Calculated properties

Compound, Symmetry, Case, Method, Result
germanium(II) telluride, P6₃mc, -, "Boltzmann transport at a constant relaxation time (r²SCAN's bands fitted to HSE06's, with spin-orbit coupling)", thermopower at 300 K for hole doping of 10²⁰ cm⁻³ within the constant scattering time approximation 34 μV K⁻¹; n-type power factor anisotropy at 300 K (best-axis peak over worst-axis value at the same doping) 2.0; Fermi surface complexity factor at 300 K for an electron concentration of 10²⁰ cm⁻³ 7.7; Fermi surface complexity factor at 300 K for a hole concentration of 10²⁰ cm⁻³ 0.8
cubic inverse perovskite Ca₃GeO, -, "temperature: 300, bands: hse06, doping: 20", "Boltzmann transport at a constant relaxation time (r²SCAN's bands fitted to HSE06's, with spin-orbit coupling)", "thermopower at 300 K for hole doping of 10²⁰ cm⁻³ within the constant scattering time approximation 61 μV K⁻¹; hole m*_cond at p = 10²⁰ cm⁻³ and 300 K 0.21 m₀; Fermi surface complexity factor at 300 K for a hole concentration of 10²⁰ cm⁻³ 3.2; (S²σ)_max for hole doping (CRTA, τ = 10 fs, T = 300 K) 3.8 μW/(cm K²); maximum p-type power factor along the best axis at 300 K (τ = 10 fs) 3.8 μW/(cm K²); p-type PF_best/PF_worst at 300 K and the optimal doping for the best axis 1.0"
Ba₂Sr₄Ge₃N₄, Ccce, "temperature: 300, bands: hse06, doping: 20", "Boltzmann transport at a constant relaxation time (r²SCAN's bands fitted to HSE06's, with spin-orbit coupling)", "thermopower at 300 K for hole doping of 10²⁰ cm⁻³ within the constant scattering time approximation 174 μV K⁻¹; hole m*_cond at p = 10²⁰ cm⁻³ and 300 K 0.86 m₀; Fermi surface complexity factor at 300 K for a hole concentration of 10²⁰ cm⁻³ 3.8; (S²σ)_max for hole doping (CRTA, τ = 10 fs, T = 300 K) 12.8 μW/(cm K²); maximum p-type power factor along the best axis at 300 K (τ = 10 fs) 19.6 μW/(cm K²); p-type PF_best/PF_worst at 300 K and the optimal doping for the best axis 29.8"